Simulation summary

C4H6Cl4Cu4N4 (P21/c) by r2SCAN+rVV10 => bulk modulus 33 GPa